1. wurtzite InP in P63mc, (10-10) surface, 14.6 Å film: LDA ionization potential (IP) 5.23 eV [lab value: InP (F-43m): ionisation energy 5.7 eV (sum of gap and electron affinity)]
2. AlIn2Se2S, sheet: r²SCAN (remark: doubtful) ionization potential (IP) 6.21 eV
3. ZnI2 (zinc iodide), I-site Se (Se_I) in a sheet, sublattice concentration 1/24: LDA ionization potential (IP) 6.01 eV
4. Ga2AlP2Sb in P3m1, No. 156, (11-20) surface, film thickness 4.1 Å: HSE ionization potential (IP) 5.91 eV
5. InAlAsP in P3m1, No. 156, (11-20) surface, film thickness 6.2 Å: GGA-PBEsol ionization potential (IP) 5.43 eV
6. Sb2S3 (antimony trisulfide) in C2/m, No. 12, free-standing 2D crystal, N = 2 layers: r²SCAN ionization potential (IP) 6.04 eV
7. Na3Cl2Br in P-6m2, No. 187, (11-20) surface, film thickness 6.0 Å: PBE+D3(BJ) ionization potential (IP) 6.23 eV
8. GeCrTe3 in R-3, No. 148, free-standing 2D crystal, N = 2 layers: HSE ionization potential (IP) 5.22 eV
9. NiGa2S4 (nickel gallium sulfide), free-standing 2D crystal: LDA+U ionization potential (IP) 5.20 eV
10. ordered GaSe0.5S0.5 in R3m, No. 160, free-standing 2D crystal, N = 2 layers: PBE+D3(BJ) (remark: doubtful) ionization potential (IP) 5.44 eV
11. ZnS, (110) film, about 10 Å thick, with O for the outermost S: LDA ionization potential (IP) 5.77 eV
12. CuInO2 (copper indium oxide) in P3m1, No. 156, (11-20) surface, film thickness 3.5 Å: GGA-PBE ionization potential (IP) 5.03 eV
13. MgScAlO4 in R3m, No. 160, (11-20) surface, film thickness 8.2 Å: HSE ionization potential (IP) 6.64 eV
14. ordered Si0.5Ge0.5 in C2/c, No. 15, (001) surface, 9.6-Å-thick slab passivated with hydrogen: r²SCAN ionization potential (IP) 4.48 eV
15. MoSSe in P63mc, No. 186, free-standing 2D crystal, N = 2 layers: HSE06@PBE (remark: doubtful) ionization potential (IP) 6.02 eV
16. ordered Ga0.2Al0.8P in I-4m2, No. 119, (100) surface, film thickness 7.8 Å: BLYP+D3 ionization potential (IP) 5.31 eV
17. In2Ga3As5 in R3m, (11-20) surface, 4.1 Å film: GGA-PBE ionization potential (IP) 5.19 eV
18. AuPS4 in I-4, No. 82, (100) surface, film thickness 9.8 Å: r²SCAN ionization potential (IP) 6.14 eV
19. Sn3SeTe2 in P-3m1, No. 164, (10-10) surface, film thickness 15.1 Å: PW91 ionization potential (IP) 4.22 eV
20. WMoS4 in C2/m, sheet, 2 layers: GGA-PBE ionization potential (IP) 5.36 eV
21. HfO2 (hafnium oxide) in P42/nmc, No. 137, (100) surface, film thickness 3.6 Å: GGA-PBE ionization potential (IP) 6.19 eV
22. InGa2Al2Sb5 in R3m, (11-20) surface, 8.9 Å film: r²SCAN ionization potential (IP) 4.92 eV
23. rutile germanium dioxide in P42/mnm, No. 136, (110) surface, film thickness 12.5 Å: HSE06@PBE ionization potential (IP) 9.27 eV
24. SrO (strontium oxide), thin film exposing the (001) face, ≈13-Å-thick layer: HSE03 ionization potential (IP) 4.40 eV